Simulation summary

crystal & symmetry & case & method & remark & formation energy for EF in the middle of the band gap [eV] & favoured charge state with the Fermi energy at the middle of the band gap [e] \\
\hline
Ge₄SSe₃ & P1̄, #2 & Ca_Ge center, chemically ordered alloy, 2i position bonded to 1 sulfur and 2 selenium atoms at 2.53 Å on average, referenced to the pure elemental phases & r2SCAN+rVV10 with HSE06 band edges & not converged with the cell's size; not checked against measurements & -3.64 & 0.00 \\